With r2SCAN, we obtain for a (001)-oriented slab of Ba-Ca-Sn compound BaCaSn (t ≈ 10 Å, outermost Ba atoms replaced with Sr) an ionization energy of 2.72 eV.
With r2SCAN, we obtain for a Pt-for-Au substitution (5-fold site) in strontium gold tin germanide (Sr2Au3Sn4Ge) (space group C222) (on 1 of 9 sublattice sites) a density of states within about 0.4 eV of the Fermi level of 0.329 states/eV per atom.
Calculations on a two-dimensional (2D) nanosheet of ZnPSeS2 (space group C2/m) (number of layers: 1) with r2SCAN+D4 yield a calculated band gap of 2.41 eV.
With r2SCAN, we obtain for a (101)-oriented slab of Y-Ru-Ag compound Y5RuAg4 (≈10-Å-thick layer, indices in the ordered crystal's lattice basis) a work function of 3.38 eV.
With PET-OMat-S (machine-learned potential), we obtain for an As-for-Ge substitution in calcium palladium aluminum germanide (Ca3PdAl3Ge2) (space group P31m) (on 1 of 6 sublattice sites) a substitution energy of -0.81 eV.
With r2SCAN+rVV10, we obtain for a neutral N interstitial in Ni2La3N3P2 (space group I4/mmm) (simulation box of 50 atoms) a density of states within about 0.4 eV of the Fermi level of 0.296 states/eV per atom.
Calculations on Cd2HgSe3 (space group R3) with HSE06 yield a calculated widest gap near the Fermi level of 0.923 eV and a calculated gap between filled and empty levels of 0.923 eV.
Calculations on a (100)-oriented surface of ThCr2Si2-type Co2SrSi2 (slab thickness = 3.9 Å) with r2SCAN yield a mean distance to the nearest neighbour of 2.423 Å, a distance between the film's outermost nuclei of 2.380 Å and a shortest distance between two atoms of 2.266 Å.
With MS0, we obtain for a Sb-for-Pd substitution in Ti-Pd compound TiPd2 (space group I4/mmm) (on 1 of 18 sublattice sites) (remark: doubtful: it includes the strain energy of another functional's geometry) a substitution energy of -0.67 eV.
Calculations on a (100)-oriented surface of Ta-Nb-Pd compound TaNbPd (space group P4/nmm) (slab thickness = 8.2 Å) with r2SCAN yield a work function of 3.85 eV.
With PBEsol, we obtain for Ga3ZnPd2Ir4Fe2Ti4 (space group Fmm2) a net magnetic moment of 0.06 μB/atom.
With PBEsol, we obtain for a (0001)-oriented surface of manganese gallium silicide (Mn2Ga2Si) (space group P-3m1) (slab thickness = 14.9 Å) a calculated band gap of 0.00 eV.